MnCo5Sb [P4/mmm] / LDA (remark: doubtful: the cells may be in different spin or electronic states, so their differences needn't come from the stated change) / density of states N(E) averaged over approximately EF ± 0.2 eV: 1.279 states/eV per atom / near-EF spin polarization: 14.52 % / highest spin magnetic moment among all atomic sites: 0.749 μ_B
Ti6Ga2C [P-62m] / HSE06 / density of states N(E) averaged over approximately EF ± 0.2 eV: 0.407 states/eV per atom
corundum V2O3 [R-3c, No. 167], -3% biaxial strain in the (10-10) plane / r²SCAN / density of states N(E) averaged over approximately EF ± 0.2 eV: 0.365 states/eV per atom / near-EF spin polarization: 100 % / highest spin magnetic moment among all atomic sites: 1.628 μ_B [observed: unstrained V2O3 (R-3c): ordered moment = 1.2 μB (for V)]
niobium tin selenide (Nb2SnSe6) [P-3m1, No. 164] / r²SCAN+rVV10+SOC / density of states N(E) averaged over approximately EF ± 0.2 eV: 0.497 states/eV per atom
titanium telluride (Ti3Te) [Pm-3n, No. 223] / r²SCAN / density of states N(E) averaged over approximately EF ± 0.2 eV: 1.448 states/eV per atom / isotropic shear modulus μ (Hill approximation): 20.78 GPa / Hill-averaged Young's modulus: 59.06 GPa / c11: 208.7 GPa / c12: 82.92 GPa / c44: 7.66 GPa
barium copper silver nitride (Ba2CuAgN) [P4/mmm, No. 123] / HSE06 / density of states N(E) averaged over approximately EF ± 0.2 eV: 0.385 states/eV per atom / isotropic shear modulus μ (Hill approximation): 24.37 GPa / Hill-averaged Young's modulus: 62.45 GPa / c11: 87.87 GPa / c12: 23.98 GPa / c13: 20.87 GPa
HfZrNi4B4 [Cmmm] / HSE06 / density of states N(E) averaged over approximately EF ± 0.2 eV: 0.340 states/eV per atom
ordered Ta0.5Nb0.5N [Pmm2, No. 25] / r²SCAN / density of states N(E) averaged over approximately EF ± 0.2 eV: 0.040 states/eV per atom